r2SCAN+rVV10 with HSE06 band edges run on film of Au(100) on PrOI(001) (remark: this method failed a lab check: a barrier's change between two metals on one substrate; 4f levels left out) finished: electron barrier height = 1.87 eV, hole barrier height = 2.45 eV
r2SCAN+rVV10 with HSE06 band edges run on film of Ti(10-10) on Sr4P2O(001), lattice match 2 (remark: this method failed a lab check: a barrier's change between two metals on one substrate) finished: electron barrier height = 0.0366 eV, hole barrier height = 1.87 eV
r2SCAN+rVV10 with HSE06 band edges run on I4/mmm Pa(101) on Fm-3m CrN(100) (remark: this method failed a lab check: a barrier's change between two metals on one substrate) finished: electron barrier height = 0.401 eV, hole barrier height = 1.22 eV
r2SCAN+rVV10 with HSE06 band edges run on Cmcm ScGe(010) on Pnma GdScO3(100), fit 3 (remark: this method failed a lab check: a barrier's change between two metals on one substrate; 4f levels left out) finished: electron barrier height = 2.10 eV, hole barrier height = 4.18 eV
r2SCAN+rVV10 with HSE06 band edges run on I41md NbP(101) on P63/mmc YCuO2(10-10) (remark: this method failed a lab check: a barrier's change between two metals on one substrate) finished: electron barrier height = 1.78 eV, hole barrier height = 2.15 eV
r2SCAN+rVV10 with HSE06 band edges run on Im-3m Li(100) on Pm-3m CsPbF3(100) (remark: this method failed a lab check: a barrier's change between two metals on one substrate) finished: electron barrier height = 0.911 eV, hole barrier height = 1.85 eV
r2SCAN+rVV10 with HSE06 band edges run on film of TiAl(001) on GaP(100), lattice match 2 (remark: this method failed a lab check: a barrier's change between two metals on one substrate) finished: electron barrier height = 1.67 eV, hole barrier height = 0.538 eV
r2SCAN+rVV10 with HSE06 band edges run on film of Sn(110) on As2O5(101) (remark: this method failed a lab check: a barrier's change between two metals on one substrate) finished: electron barrier height = 0.364 eV, hole barrier height = 3.42 eV
r2SCAN+rVV10 with HSE06 band edges run on Pnma NiGe(001) on I-42d CuInTe2(110) (remark: this method failed a lab check: a barrier's change between two metals on one substrate) finished: electron barrier height = 0.351 eV, hole barrier height = 0.480 eV
r2SCAN+rVV10 with HSE06 band edges run on Sb(01-12)–1L GaS interface (remark: this method failed a lab check: a barrier's change between two contacts, against spectra) finished: electron barrier height = 0.758 eV, hole barrier height = 2.52 eV
r2SCAN+rVV10 with HSE06 band edges run on film of ZrIr3(110) on Ba3As14(010) (remark: this method failed a lab check: a barrier's change between two metals on one substrate) finished: electron barrier height = 1.04 eV, hole barrier height = 0.714 eV
r2SCAN+rVV10 with HSE06 band edges run on film of LaZn(110) on CaF2(110) (remark: this method failed a lab check: a barrier's change between two metals on one substrate) finished: electron barrier height = 1.47 eV, hole barrier height = 8.02 eV